Calculated properties

| Formula | System | Theory | Remark | Result |
|---|---|---|---|---|
| interstitial hydrogen impurity at the Σ3 (111)[1-10] symmetric tilt grain boundary in body-centered cubic molybdenum | boundary area 0.17 nm² per hydrogen atom, laterally clamped tension normal to the boundary at 0 K, bicrystal with 30 sites, least width 4.5 Å, boundary spacing 14 Å, clean bicrystal length as gauge length, tension counted positive | GGA-PBEsol | not fully relaxed | tensile stress at 17.25% strain 21.3 GPa; tensile stress at 18% strain 21.6 GPa |
| interstitial B at the Σ7 (321)[-111] symmetric tilt grain boundary in bcc W | one B atom per 0.38 nm² of boundary, pulled along its normal at 0 K with the lateral lattice held, 60-site bicrystal 5.5 Å across at its narrowest with boundaries 13 Å apart, strain counted from the clean bicrystal's length, tension positive | RPBE | not fully relaxed | tensile stress at 16.5% strain 22.4 GPa; tensile stress at 18% strain 23.5 GPa |